Simulation summary

## W5N6 [P63/mcm, hexagonal], Sc_i
r2SCAN results
binding energy of an extra scandium atom to the host lattice: 1.32 eV
excess volume of the cell with one added Sc atom over the pristine cell: 7.3 Å³
ΔM_tot of the cell on adding one Sc atom: 0.00 μB

## Zr6P2O [C2/m, monoclinic], Sc_i
r2SCAN results
binding energy of an extra scandium atom to the host lattice: -4.18 eV
excess volume of the cell with one added Sc atom over the pristine cell: 23.3 Å³
ΔM_tot of the cell on adding one Sc atom: 0.00 μB

## In2Al4O9 [P-3c1], interstitial Sc
r2SCAN results
remark: may include the filling of a band, for that concentration alone, with the framework broken
binding energy of an extra scandium atom to the host lattice: -1.85 eV

## orthorhombic Mo3In2O12, Sc_i
r2SCAN results
remark: with one In atom pushed out of its site, with the framework broken
binding energy of an extra scandium atom to the host lattice: 3.94 eV